According to GAM, W replacing vanadium (W_V) in VCoSi (P63mc) (substitution level 1/12) (remark: doubtful: it includes the strain energy of another functional's geometry) has an energy of substitution of 0.38 eV.
According to AM05, La replacing Y (LaY) in Y2ScAlO6 (P21/c) (substitution level 1/8) (remark: doubtful: it includes the strain energy of another functional's geometry) has an energy of substitution of 0.39 eV.
At the AM05 level, P replacing C (PC) in Mg2Ti4CN (P-3m1) (substitution level 1/4) (remark: doubtful: it includes the strain energy of another functional's geometry) shows an energy of substitution of 0.54 eV.
According to r²SCAN+D3(BJ)-ATM+SOC, K substituting for Ba (site 1 of 2) in Ba3LaTe4 (Cmmm) (1 in 12) (remark: doubtful: it includes the strain energy of another functional's geometry) has an energy of substitution of 0.73 eV.
According to r²SCAN+D3(BJ), Al replacing Ga (AlGa) in CaRh2GaSi (I4mm) (substitution level 1/5) has an energy of substitution of -0.03 eV.
According to DFT-PBEsol, Mn replacing Hf (MnHf) in tetragonal strontium hafnate (substitution level 1/6) has an energy of substitution of 5.37 eV.
At the r²SCAN+D3(BJ)+SOC level, In substituting for Al in Zr3AlC2 MAX phase (P63/mmc) (1 in 6) shows an energy of substitution of -0.39 eV.
At the DFT-PBEsol level, P replacing S (PS) (site 2 of 4) in a sheet of TaMo3S4Se4 (substitution level 1/12) shows an energy of substitution of 1.84 eV.